Computed values

A neutral Ba-site vacancy in rhombohedral BaAl₂B₂O₇ in R32, rhombohedral (48-atom cell, from the pure elements) was studied in PBEsol, where its defect formation energy equals 10.34 eV. Within PBEsol, the (010) surface of HfNiGeSi in P21/m (3.7 Å film) is found to have a work function of 4.53 eV. A B substitutional on C in Zr₂CSn MAX phase in P6₃/mmc, hexagonal (1 in 8) was studied in r2SCAN (remark: doubtful: it includes the strain energy of another functional's geometry), where its substitution energy equals 0.78 eV. The (112̄0) surface plane of rhombohedral ordered In₀.₄Al₀.₆P₀.₄As₀.₆ in R3m, rhombohedral (8.2 Å film) was studied in PBE, where its computed smallest direct gap equals 1.488 eV. Within PBEsol, a (010) film of Ga2Se3 (about 12 Å thick) is found to have an electron affinity of 4.13 eV. Within GLLB-SC, a sheet of Ge2SSe in Pm (2 layers) is found to have a hole mass (harmonic mean over directions) of 0.361 m_e. Within HSE06@PBE, tetragonal ordered ZnTe₀.₂₅Se₀.₂₅S₀.₅ in P4̄2m, tetragonal is found to have a computed band gap of 2.10 eV. Within PBEsol, the (100) surface of Na5Cl3Br2 in C2/m (13.6 Å film) is found to have a surface energy of 0.22 J/m².